initially clean m-ZrO2(-111) with an adsorbed HCl density of 6.8 × 10¹⁴ cm⁻², 1.33 nm² cell; r2SCAN+rVV10 (remark: a rebuilt layer, which a real surface needn't reach; from a provisional projection); ICOHP(Cl-Zr), mean for added Cl bonded to 1 Zr -3.52 eV; ⟨ICOBI⟩(Cl–Zr), added Cl, CN_Zr = 1 0.59